{"compound": "α-cristobalite SiO2(101) with 4.9 single silanols per nm²", "system": "band of the O-H stretch of weakly hydrogen-bonded OH bonded to Si (one mode per cell) at the reacting site after the step O-HfI3* + H → O-HfI2* + HI (earlier: HfI4 binds at O-H and loses I as HI), 1.6 nm² cell", "method": "r²SCAN+rVV10", "remark": "not checked against measurements; the product may have lower forms", "infrared intensity (per cell, field normal to the surface) [km/mol]": 160}